DFT results

When Cd6ZnHg3Se2Te8 (Pm) is calculated with PET-MAD-S 1.6 (machine-learned potential), the volume is 33.3 Å³ per atom. When gallium at the zinc position in ordered Cd₀.₅Zn₀.₅I₂ (P4̄m2, No. 115) (1/4 substitution) is calculated with DSH (remark: doubtful), the net spin moment of the cell is 0.500 μB and the largest spin moment on one atom is 0.157 μB. We ran SevenNet-0 (machine-learned potential) on Ta₂Ni₃PdAu₂ (C222, No. 21) and found that its highest zone-centre vibration of the computed cell is 218.4 cm⁻¹ and its energy of mixing from TaPd2Au and TaNi2Au in the I4/mmm structure is 32.79 meV/atom. We ran GGA-PBEsol on a neutral germanium vacancy defect in zinc germanium nitride (R3m, No. 160) (28-site supercell, all Δμ = 0 relative to the elemental phases) and found that its formation energy is 4.76 eV. When the NbPtSi (110) surface (Pnma, No. 62) (8.2 Å slab) is calculated with GGA-PBEsol, the surface energy is 2.49 J/m². When As substituting for Te (site 1 of 4) in Hf3S2Te4 (P3m1) (1 in 16) is calculated with HSE06+D3(BJ), the substitution energy is 0.93 eV. When MgAg₆Al (P4/mmm, No. 123) is calculated with r²SCAN, the lattice constant a is 5.763 Å and the lattice constant c is 4.106 Å. We ran HSE on a neutral platinum vacancy defect (4-fold site) in MgLa₂Pt₃Sn₄ (P4̄m2, No. 115) (30-site supercell, all Δμ = 0 relative to the elemental phases) (remark: doubtful: it includes the strain energy of another functional's geometry) and found that its formation energy is 2.51 eV. When SrScAgTe2Se (Cmc21) is calculated with r²SCAN, the onset of strong absorption (10 per μm) is 1.895 eV, the reflectance at 589 nm is 34.26 %, the refractive index at 589 nm is 3.675, the extinction coefficient at 589 nm is 0.710, the refractive index at 193 nm is 1.680 and the extinction coefficient at 193 nm is 1.866. We ran DD-RSH-CAM on a neutral oxygen vacancy defect (next to 2 Ta) in ordered KTa₀.₇₅Nb₀.₂₅O₃ (Im3̄m, No. 229) (supercell of 40 atoms) and found that its calculated widest gap near the Fermi level is 2.345 eV, its calculated gap between filled and empty levels is 0.000 eV, its net spin moment of the cell is 2 μB and its largest spin moment on one atom is 0.143 μB. When the CoNiInSb (100) surface (P2₁, No. 4) (14.6 Å slab) is calculated with r2SCAN-L, the work function is 4.37 eV. When Hf₃Ti₂Ge₃ (P6₃/mcm, No. 193) is calculated with GAM, the density of states within about 0.4 eV of the Fermi level is 0.580 states/eV per atom. When a neutral Si vacancy in Ge6SiC (R3m) (32-atom cell) is calculated with GFN1-xTB (tight binding), the density of states within about 0.4 eV of the Fermi level is 0.284 states/eV per atom. We ran r²SCAN on the (100) surface of LaPd2Sn2 (C2/m) (8.4 Å film) and found that its mean distance to the nearest neighbour is 2.767 Å, its distance between the film's outermost nuclei is 7.220 Å and its shortest distance between two atoms is 2.605 Å. When the FrAuSe (100) surface (Cmcm, No. 63) (14.6 Å slab) is calculated with r²SCAN, the ionization energy is 4.14 eV. When ordered Zr₀.₇₅Ti₀.₂₅N (P1̄, No. 2) is calculated with r²SCAN, the density of states within about 0.4 eV of the Fermi level is 0.378 states/eV per atom. When AgZnCdTlS4 (I-4) is calculated with GGA-PBEsol (remark: doubtful: the gap is so narrow that the bands may be inverted), the hole mass (harmonic mean over directions) is 0.133 m_e. We ran HSE03 on RhPtGe₂ (Pmn2₁, No. 31) and found that its density of states within about 0.2 eV of the Fermi level is 0.126 states/eV per atom. When bismuth at the selenium position (site 1 of 2) in epsilon-indium monoselenide (1/16 substitution) is calculated with r2SCAN+D3(BJ) (remark: doubtful), the net spin moment of the cell is 0.333 μB and the largest spin moment on one atom is 0.033 μB. We ran rev-vdW-DF2 on Cd substituting for In in Mg2NbIn (P4/mmm) (1 in 8) (remark: doubtful: it includes the strain energy of another functional's geometry) and found that its substitution energy is 0.34 eV. When the AuCu₂Zn (110) surface (Pmm2, No. 25) (10.8 Å slab) is calculated with HSE, the work function is 4.77 eV. We ran DD-PBE0 on Cd substituting for Zn (4-fold site) in Zn2HfO4 (Imma) (1 in 8) and found that its calculated widest gap near the Fermi level is 4.157 eV and its calculated gap between filled and empty levels is 4.157 eV. We ran GGA-PBEsol on BaAgZn₂ (R3m, No. 160) and found that its lowest optical phonon at the zone centre (negative if imaginary) is 51.54 cm⁻¹. We ran HSE06+D3(BJ) on a neutral selenium self-interstitial in ZrSn₃S₇Se (P1, No. 1) (24-site supercell, all Δμ = 0 relative to the elemental phases) (remark: doubtful: it includes the strain energy of another functional's geometry) and found that its formation energy is 0.69 eV. We ran r2SCAN+D3(BJ) on Ge substituting for C in Mo3Al2C (P4132) (1 in 4) and found that its substitution energy is 2.14 eV. When a neutral O vacancy (site 2 of 3) in K2LiBO3 (C2) (28-atom cell) is calculated with optB88-vdW, the calculated widest gap near the Fermi level is 2.087 eV and the calculated gap between filled and empty levels is 2.087 eV. We ran GGA-PBEsol on La₆NiSn₂ (Fm3̄m, No. 225) and found that its density of states within about 0.2 eV of the Fermi level is 0.904 states/eV per atom, its shear modulus (Hill average) is 25.75 GPa, its Young's modulus (Hill average) is 64.53 GPa, its elastic constant C11 is 71.76 GPa, its elastic constant C12 is 29.43 GPa and its elastic constant C44 is 29.36 GPa. We ran N12-SX on the (110) surface of MgCuP (F-43m) (10.2 Å film) and found that its calculated band gap is 1.17 eV. When TiPd₂SiGe (I4mm, No. 107) is calculated with r²SCAN, the density of states within about 0.4 eV of the Fermi level is 0.651 states/eV per atom. We ran DD-r2SCANH on a neutral P-on-In antisite (site 2 of 3) in In7GaP8 (Fmm2) (32-atom cell) and found that its calculated widest gap near the Fermi level is 0.537 eV and its calculated gap between filled and empty levels is 0.454 eV. When a neutral lanthanum vacancy defect in BaLaAl₂Ge₂ (P3̄m1, No. 164) (supercell of 54 atoms) is calculated with OFR2, the density of states within about 0.4 eV of the Fermi level is 0.462 states/eV per atom. When I substituting for Se (next to 2 Cd and 2 Zn) in Cd2Zn3Se2Te3 (Cm) (1 in 6) is calculated with r2SCAN+D3(BJ)-ATM+SOC, the calculated widest gap near the Fermi level is 1.083 eV and the calculated gap between filled and empty levels is 0.000 eV.